crystal; space group; system; theory; remark; result
Ca1 Ga2 In2; I4/mmm, #139; -; HSE06; -; density of states within about 0.4 eV of the Fermi level 0.241 states/eV per atom
body-centered cubic Nb; -; Fe at a substitutional site (Fe_Nb), 1 out of 32; r²SCAN; -; "lattice constant a 3.289 Å; mean distance from the doped site to its 8 nearest neighbours 2.752 Å; change in volume per atom -1.408 %"
CoSbO4; C2/c; -; PET-OMat-S (machine-learned potential); -; "shear modulus (Hill average) 23.19 GPa; Young's modulus (Hill average) 59.62 GPa; highest zone-centre vibration of the computed cell 728.5 cm⁻¹; Poisson's ratio (Hill average) 0.285; longitudinal speed of sound in a polycrystal 3.915 km/s; transverse speed of sound in a polycrystal 2.145 km/s"
Ca5Zn2Sb; Fmmm; neutral Zn vacancy (site 1 of 2), 32-atom cell, from the pure elements; LDA; doubtful: it includes the strain energy of another functional's geometry; defect formation energy 0.89 eV
Ni3AgAl4; P4/mmm; neutral Ni vacancy (site 2 of 2), 32-atom cell; HSE06; -; density of states within about 0.4 eV of the Fermi level 0.254 states/eV per atom
Ge1 Ir1 Ti1; P63/mmc, #194; Ta-for-Ti substitution (Ta_Ti), 1 out of 12; r²SCAN; -; density of states within about 0.4 eV of the Fermi level 0.571 states/eV per atom
Cs1 Sb1 Sn1; C2/m, #12; neutral vacant Sn site (Va_Sn), 36-atom supercell; r2SCAN+SOC; -; density of states within about 0.4 eV of the Fermi level 0.264 states/eV per atom
Co1 O14 S2 Te2 Y2; P-1, #2; -; HSE06; -; "calculated widest gap near the Fermi level 4.694 eV; calculated gap between filled and empty levels 4.694 eV; largest spin moment on one atom 2.695 μB"
ordered MoVS0.5Te3.5; P3m1, #156; Al-for-vanadium substitution (Al_V) (6-fold site), 1 out of 6; rVV10; -; "lattice constant a 3.589 Å; lattice constant c 27.71 Å; mean distance from the doped site to its 6 nearest neighbours 2.817 Å; change in volume per atom 1.038 %"
CsNiBr3; P63/mmc; -; PBEsol+DMFT; -; calculated band gap 4.66 eV
(010) Li2 O3 Zr1 surface; Cmmm, #65; 4.7 Å slab; vdW-DF-cx; -; electron affinity 2.27 eV
Sn3 Y1; -; (111) film, approx. thickness 11 Å, Pb instead of the outermost Sn; PBEsol; -; work function 3.78 eV